Relaxed structures from a DFT study of these cases:
- a 2-atom Bi cluster on Ir(111)
- a single Bi adatom on Ir(111)
- a 3-atom Bi cluster on Ir(111)
- a 4-atom Bi cluster on Ir(111)
- a 5-atom Bi cluster on Ir(111)
- a 6-atom Bi cluster on Ir(111)

They can include metastable forms and reference structures, such as a clean host or a free molecule. Learned potentials proposed many of the starting structures, and made any amorphous part.

A slab (Bi5Ir64), relaxed in PBEsol with the first 32 atoms held:
69
Lattice="10.834 0 0 5.417 9.3825 0 0 0 25.0764" pbc="T T F"
Ir 1.355 0.782 1.998
Ir 4.063 0.782 1.998
Ir 6.772 0.782 1.998
Ir 9.48 0.782 1.998
Ir 2.708 3.127 1.998
Ir 5.417 3.127 1.998
Ir 8.125 3.127 1.998
Ir 10.834 3.127 1.998
Ir 4.063 5.473 1.998
Ir 6.772 5.473 1.998
Ir 9.48 5.473 1.998
Ir 12.188 5.473 1.998
Ir 5.417 7.819 1.998
Ir 8.125 7.819 1.998
Ir 10.834 7.819 1.998
Ir 13.542 7.819 1.998
Ir 2.708 1.564 4.21
Ir 5.417 1.564 4.21
Ir 8.125 1.564 4.21
Ir 10.834 1.564 4.21
Ir 4.063 3.909 4.21
Ir 6.772 3.909 4.21
Ir 9.48 3.909 4.21
Ir 12.189 3.909 4.21
Ir 5.417 6.255 4.21
Ir 8.125 6.255 4.21
Ir 10.834 6.255 4.21
Ir 13.542 6.255 4.21
Ir 6.772 8.601 4.21
Ir 9.48 8.601 4.21
Ir 12.188 8.601 4.21
Ir 14.897 8.601 4.21
Ir 5.416 0.001 6.383
Ir 4.052 2.34 6.378
Ir 6.779 2.345 6.37
Ir 9.483 2.333 6.395
Ir 12.179 2.332 6.398
Ir 2.709 4.69 6.382
Ir 5.42 4.699 6.37
Ir 8.122 4.689 6.379
Ir 10.844 4.697 6.363
Ir 6.762 7.046 6.395
Ir 9.49 7.043 6.363
Ir 12.21 7.05 6.401
Ir 14.897 7.047 6.414
Ir 8.109 9.381 6.398
Ir 13.551 9.378 6.414
Ir 16.241 9.377 6.473
Ir 6.703 0.828 8.539
Ir 5.41 3.124 8.54
Ir 8.104 3.16 8.549
Ir 10.826 3.204 8.532
Ir 4.069 5.391 8.539
Ir 6.789 5.437 8.548
Ir 9.49 5.479 8.535
Ir 12.169 5.469 8.547
Ir 8.188 7.774 8.533
Ir 10.821 7.803 8.548
Ir 4.069 0.8 8.555
Ir 2.727 3.124 8.555
Ir 1.383 0.798 8.698
Ir 9.466 0.824 8.709
Ir 5.446 7.786 8.709
Ir 13.509 7.799 8.675
Bi 7.795 0.144 10.895
Bi 10.885 1.945 10.902
Bi 4.022 6.68 10.895
Bi 7.124 8.451 10.902
Bi 15.593 9.006 12.927

A slab (Bi6Ir64), relaxed in r2SCAN+rVV10 with the first 32 atoms held:
70
Lattice="10.8442 0 0 5.4221 9.3913 0 0 0 25.1" pbc="T T F"
Ir 1.356 0.783 2
Ir 4.067 0.783 2
Ir 6.778 0.783 2
Ir 9.489 0.783 2
Ir 2.711 3.13 2
Ir 5.422 3.13 2
Ir 8.133 3.13 2
Ir 10.844 3.13 2
Ir 4.067 5.478 2
Ir 6.778 5.478 2
Ir 9.489 5.478 2
Ir 12.2 5.478 2
Ir 5.422 7.826 2
Ir 8.133 7.826 2
Ir 10.844 7.826 2
Ir 13.555 7.826 2
Ir 2.711 1.565 4.214
Ir 5.422 1.565 4.214
Ir 8.133 1.565 4.214
Ir 10.844 1.565 4.214
Ir 4.067 3.913 4.214
Ir 6.778 3.913 4.214
Ir 9.489 3.913 4.214
Ir 12.2 3.913 4.214
Ir 5.422 6.261 4.214
Ir 8.133 6.261 4.214
Ir 10.844 6.261 4.214
Ir 13.555 6.261 4.214
Ir 6.778 8.609 4.214
Ir 9.489 8.609 4.214
Ir 12.2 8.609 4.214
Ir 14.911 8.609 4.214
Ir 0 0 6.39
Ir 5.42 0.003 6.404
Ir 8.129 0.001 6.399
Ir 4.059 2.348 6.41
Ir 9.496 2.341 6.383
Ir 12.191 2.339 6.4
Ir 6.772 2.366 6.403
Ir 2.71 4.692 6.406
Ir 5.425 4.698 6.429
Ir 8.124 4.699 6.405
Ir 10.847 4.698 6.388
Ir 4.075 7.043 6.374
Ir 6.781 7.043 6.417
Ir 9.486 7.038 6.415
Ir 12.197 7.045 6.412
Ir 8.137 9.379 6.405
Ir 1.358 0.757 8.587
Ir 4.066 0.782 8.56
Ir 6.772 0.808 8.586
Ir 9.487 0.785 8.569
Ir 8.166 3.107 8.555
Ir 10.81 3.145 8.585
Ir 9.507 5.445 8.585
Ir 4.034 5.51 8.579
Ir 12.196 5.476 8.566
Ir 5.378 7.849 8.556
Ir 13.585 7.816 8.58
Ir 10.865 7.852 8.648
Ir 2.687 3.108 8.652
Ir 5.407 3.106 8.679
Ir 6.774 5.476 8.678
Ir 8.146 7.851 8.699
Bi 11.896 2.193 10.826
Bi 12.485 8.755 10.825
Bi 7.062 3.745 10.872
Bi 3.83 4.157 10.885
Bi 9.713 6.793 10.886
Bi 6.479 7.212 10.873

A slab (Bi6Ir64), relaxed in r2SCAN+rVV10 with the first 32 atoms held:
70
Lattice="10.8442 0 0 5.4221 9.3913 0 0 0 25.1" pbc="T T F"
Ir 1.356 0.783 2
Ir 4.067 0.783 2
Ir 6.778 0.783 2
Ir 9.489 0.783 2
Ir 2.711 3.13 2
Ir 5.422 3.13 2
Ir 8.133 3.13 2
Ir 10.844 3.13 2
Ir 4.067 5.478 2
Ir 6.778 5.478 2
Ir 9.489 5.478 2
Ir 12.2 5.478 2
Ir 5.422 7.826 2
Ir 8.133 7.826 2
Ir 10.844 7.826 2
Ir 13.555 7.826 2
Ir 2.711 1.565 4.214
Ir 5.422 1.565 4.214
Ir 8.133 1.565 4.214
Ir 10.844 1.565 4.214
Ir 4.067 3.913 4.214
Ir 6.778 3.913 4.214
Ir 9.489 3.913 4.214
Ir 12.2 3.913 4.214
Ir 5.422 6.261 4.214
Ir 8.133 6.261 4.214
Ir 10.844 6.261 4.214
Ir 13.555 6.261 4.214
Ir 6.778 8.609 4.214
Ir 9.489 8.609 4.214
Ir 12.2 8.609 4.214
Ir 14.911 8.609 4.214
Ir 2.693 0.001 6.411
Ir 5.421 0.008 6.381
Ir 8.149 0.001 6.412
Ir 4.056 2.342 6.383
Ir 6.787 2.343 6.384
Ir 9.497 2.343 6.423
Ir 12.19 2.343 6.424
Ir 5.421 4.704 6.383
Ir 8.13 4.699 6.383
Ir 10.843 4.668 6.405
Ir 13.556 4.699 6.383
Ir 9.493 7.028 6.367
Ir 12.193 7.029 6.367
Ir 6.77 7.058 6.405
Ir 14.916 7.057 6.405
Ir 10.843 0.005 6.465
Ir 8.196 7.788 8.547
Ir 10.845 7.82 8.542
Ir 13.493 7.79 8.547
Ir 4.112 0.784 8.562
Ir 6.733 0.784 8.563
Ir 5.422 3.138 8.552
Ir 2.776 3.176 8.554
Ir 8.068 3.176 8.554
Ir 4.083 5.464 8.562
Ir 6.761 5.464 8.561
Ir 9.497 5.5 8.551
Ir 12.191 5.5 8.55
Ir 1.39 0.781 8.697
Ir 9.454 0.78 8.697
Ir 10.844 3.176 8.749
Ir 5.423 7.795 8.742
Bi 1.708 2.529 10.884
Bi 9.131 2.521 10.884
Bi 7.146 8.434 10.881
Bi 14.549 8.423 10.881
Bi 10.845 2.124 13.771
Bi 5.422 8.779 13.759

A slab (Bi6Ir64), relaxed in RPBE with the first 32 atoms held:
70
Lattice="10.9924 0 0 5.4962 9.5197 0 0 0 25.4431" pbc="T T F"
Ir 1.375 0.794 2.027
Ir 4.122 0.794 2.027
Ir 6.871 0.794 2.027
Ir 9.619 0.794 2.027
Ir 2.748 3.173 2.027
Ir 5.496 3.173 2.027
Ir 8.244 3.173 2.027
Ir 10.992 3.173 2.027
Ir 4.122 5.553 2.027
Ir 6.871 5.553 2.027
Ir 9.619 5.553 2.027
Ir 12.367 5.553 2.027
Ir 5.496 7.933 2.027
Ir 8.244 7.933 2.027
Ir 10.992 7.933 2.027
Ir 13.74 7.933 2.027
Ir 2.748 1.586 4.272
Ir 5.496 1.586 4.272
Ir 8.244 1.586 4.272
Ir 10.992 1.586 4.272
Ir 4.122 3.966 4.272
Ir 6.871 3.966 4.272
Ir 9.619 3.966 4.272
Ir 12.367 3.966 4.272
Ir 5.496 6.347 4.272
Ir 8.244 6.347 4.272
Ir 10.992 6.347 4.272
Ir 13.74 6.347 4.272
Ir 6.871 8.727 4.272
Ir 9.619 8.727 4.272
Ir 12.367 8.727 4.272
Ir 15.115 8.727 4.272
Ir 0.001 0 6.478
Ir 5.496 0.003 6.491
Ir 8.24 0.002 6.485
Ir 4.116 2.382 6.495
Ir 6.865 2.398 6.491
Ir 9.625 2.374 6.467
Ir 12.359 2.371 6.486
Ir 2.749 4.756 6.492
Ir 5.5 4.763 6.516
Ir 8.235 4.765 6.493
Ir 10.996 4.763 6.474
Ir 4.132 7.139 6.461
Ir 6.874 7.139 6.501
Ir 9.615 7.133 6.501
Ir 12.364 7.143 6.497
Ir 8.248 9.507 6.491
Ir 1.376 0.766 8.707
Ir 4.122 0.793 8.671
Ir 6.865 0.818 8.706
Ir 9.617 0.796 8.679
Ir 8.279 3.149 8.669
Ir 10.957 3.188 8.696
Ir 9.639 5.517 8.702
Ir 4.088 5.587 8.696
Ir 12.362 5.55 8.677
Ir 13.771 7.924 8.694
Ir 5.45 7.957 8.669
Ir 5.479 3.149 8.788
Ir 2.725 3.151 8.766
Ir 6.867 5.55 8.791
Ir 8.257 7.961 8.812
Ir 11.012 7.959 8.765
Bi 12.059 2.236 10.976
Bi 7.158 3.799 11.025
Bi 3.891 4.211 11.04
Bi 9.835 6.886 11.041
Bi 6.567 7.307 11.027
Bi 12.649 8.864 10.977

A slab (Bi6Ir64), relaxed in PBEsol with the first 32 atoms held:
70
Lattice="10.834 0 0 5.417 9.3825 0 0 0 25.0764" pbc="T T F"
Ir 1.355 0.782 1.998
Ir 4.063 0.782 1.998
Ir 6.772 0.782 1.998
Ir 9.48 0.782 1.998
Ir 2.708 3.127 1.998
Ir 5.417 3.127 1.998
Ir 8.125 3.127 1.998
Ir 10.834 3.127 1.998
Ir 4.063 5.473 1.998
Ir 6.772 5.473 1.998
Ir 9.48 5.473 1.998
Ir 12.188 5.473 1.998
Ir 5.417 7.819 1.998
Ir 8.125 7.819 1.998
Ir 10.834 7.819 1.998
Ir 13.542 7.819 1.998
Ir 2.708 1.564 4.21
Ir 5.417 1.564 4.21
Ir 8.125 1.564 4.21
Ir 10.834 1.564 4.21
Ir 4.063 3.909 4.21
Ir 6.772 3.909 4.21
Ir 9.48 3.909 4.21
Ir 12.189 3.909 4.21
Ir 5.417 6.255 4.21
Ir 8.125 6.255 4.21
Ir 10.834 6.255 4.21
Ir 13.542 6.255 4.21
Ir 6.772 8.601 4.21
Ir 9.48 8.601 4.21
Ir 12.188 8.601 4.21
Ir 14.897 8.601 4.21
Ir 0 0.002 6.388
Ir 5.417 0.003 6.402
Ir 8.122 0.002 6.397
Ir 4.056 2.347 6.404
Ir 9.486 2.338 6.379
Ir 12.181 2.337 6.394
Ir 6.766 2.362 6.398
Ir 2.708 4.688 6.402
Ir 5.419 4.694 6.421
Ir 8.118 4.694 6.4
Ir 10.838 4.694 6.385
Ir 4.071 7.037 6.37
Ir 6.775 7.038 6.408
Ir 9.477 7.031 6.408
Ir 12.186 7.04 6.409
Ir 8.129 9.372 6.4
Ir 8.16 3.103 8.547
Ir 5.372 7.843 8.547
Ir 1.357 0.753 8.581
Ir 4.063 0.782 8.555
Ir 6.767 0.808 8.582
Ir 9.479 0.785 8.566
Ir 2.688 3.107 8.63
Ir 10.802 3.141 8.572
Ir 9.497 5.437 8.575
Ir 4.035 5.508 8.571
Ir 12.185 5.471 8.565
Ir 10.852 7.843 8.629
Ir 13.572 7.81 8.569
Ir 5.402 3.107 8.653
Ir 6.769 5.47 8.652
Ir 8.138 7.842 8.674
Bi 11.903 2.207 10.816
Bi 12.453 8.729 10.818
Bi 7.048 3.76 10.863
Bi 3.833 4.152 10.877
Bi 9.695 6.785 10.877
Bi 6.48 7.185 10.865

A slab (Bi6Ir64), relaxed in RPBE with the first 32 atoms held:
70
Lattice="10.9924 0 0 5.4962 9.5197 0 0 0 25.4431" pbc="T T F"
Ir 1.375 0.794 2.027
Ir 4.122 0.794 2.027
Ir 6.871 0.794 2.027
Ir 9.619 0.794 2.027
Ir 2.748 3.173 2.027
Ir 5.496 3.173 2.027
Ir 8.244 3.173 2.027
Ir 10.992 3.173 2.027
Ir 4.122 5.553 2.027
Ir 6.871 5.553 2.027
Ir 9.619 5.553 2.027
Ir 12.367 5.553 2.027
Ir 5.496 7.933 2.027
Ir 8.244 7.933 2.027
Ir 10.992 7.933 2.027
Ir 13.74 7.933 2.027
Ir 2.748 1.586 4.272
Ir 5.496 1.586 4.272
Ir 8.244 1.586 4.272
Ir 10.992 1.586 4.272
Ir 4.122 3.966 4.272
Ir 6.871 3.966 4.272
Ir 9.619 3.966 4.272
Ir 12.367 3.966 4.272
Ir 5.496 6.347 4.272
Ir 8.244 6.347 4.272
Ir 10.992 6.347 4.272
Ir 13.74 6.347 4.272
Ir 6.871 8.727 4.272
Ir 9.619 8.727 4.272
Ir 12.367 8.727 4.272
Ir 15.115 8.727 4.272
Ir 2.73 0.002 6.498
Ir 5.496 0.01 6.466
Ir 8.262 0.002 6.498
Ir 4.113 2.375 6.469
Ir 6.88 2.375 6.469
Ir 9.627 2.376 6.51
Ir 12.359 2.376 6.511
Ir 10.992 4.733 6.49
Ir 2.75 4.762 6.469
Ir 5.496 4.77 6.466
Ir 8.243 4.762 6.469
Ir 9.623 7.126 6.452
Ir 12.362 7.126 6.452
Ir 6.864 7.155 6.492
Ir 15.121 7.155 6.492
Ir 10.993 0.007 6.553
Ir 4.169 0.795 8.675
Ir 6.824 0.795 8.676
Ir 2.815 3.218 8.676
Ir 5.496 3.182 8.664
Ir 8.177 3.218 8.676
Ir 4.138 5.537 8.674
Ir 6.855 5.537 8.674
Ir 9.627 5.577 8.663
Ir 12.359 5.577 8.663
Ir 8.308 7.898 8.669
Ir 10.992 7.926 8.654
Ir 13.677 7.898 8.669
Ir 1.411 0.79 8.812
Ir 9.582 0.79 8.812
Ir 5.496 7.898 8.844
Ir 10.992 3.221 8.85
Bi 1.712 2.561 11.041
Bi 9.28 2.561 11.04
Bi 7.217 8.542 11.038
Bi 14.767 8.543 11.038
Bi 10.989 2.15 14.136
Bi 5.494 8.912 14.129

A slab (Bi6Ir64), relaxed in PBEsol with the first 32 atoms held:
70
Lattice="10.834 0 0 5.417 9.3825 0 0 0 25.0764" pbc="T T F"
Ir 1.355 0.782 1.998
Ir 4.063 0.782 1.998
Ir 6.772 0.782 1.998
Ir 9.48 0.782 1.998
Ir 2.708 3.127 1.998
Ir 5.417 3.127 1.998
Ir 8.125 3.127 1.998
Ir 10.834 3.127 1.998
Ir 4.063 5.473 1.998
Ir 6.772 5.473 1.998
Ir 9.48 5.473 1.998
Ir 12.188 5.473 1.998
Ir 5.417 7.819 1.998
Ir 8.125 7.819 1.998
Ir 10.834 7.819 1.998
Ir 13.542 7.819 1.998
Ir 2.708 1.564 4.21
Ir 5.417 1.564 4.21
Ir 8.125 1.564 4.21
Ir 10.834 1.564 4.21
Ir 4.063 3.909 4.21
Ir 6.772 3.909 4.21
Ir 9.48 3.909 4.21
Ir 12.189 3.909 4.21
Ir 5.417 6.255 4.21
Ir 8.125 6.255 4.21
Ir 10.834 6.255 4.21
Ir 13.542 6.255 4.21
Ir 6.772 8.601 4.21
Ir 9.48 8.601 4.21
Ir 12.188 8.601 4.21
Ir 14.897 8.601 4.21
Ir 2.693 0.003 6.407
Ir 5.417 0.008 6.378
Ir 8.141 0.003 6.407
Ir 4.054 2.341 6.381
Ir 6.78 2.341 6.381
Ir 9.488 2.343 6.416
Ir 12.18 2.343 6.416
Ir 2.71 4.696 6.38
Ir 5.417 4.699 6.38
Ir 8.124 4.696 6.38
Ir 10.834 4.666 6.401
Ir 9.484 7.025 6.364
Ir 12.184 7.025 6.364
Ir 4.07 7.05 6.401
Ir 6.765 7.05 6.401
Ir 10.834 0.005 6.455
Ir 5.417 3.134 8.546
Ir 2.773 3.173 8.546
Ir 8.061 3.173 8.546
Ir 9.488 5.493 8.545
Ir 12.181 5.493 8.545
Ir 8.187 7.782 8.54
Ir 10.834 7.812 8.535
Ir 13.481 7.782 8.54
Ir 4.105 0.784 8.559
Ir 6.729 0.784 8.559
Ir 4.078 5.46 8.555
Ir 6.756 5.46 8.555
Ir 1.384 0.779 8.671
Ir 9.45 0.779 8.671
Ir 10.834 3.173 8.725
Ir 5.417 7.787 8.72
Bi 1.7 2.503 10.879
Bi 9.133 2.502 10.879
Bi 7.131 8.442 10.877
Bi 14.538 8.442 10.876
Bi 10.834 2.119 13.705
Bi 5.416 8.75 13.693
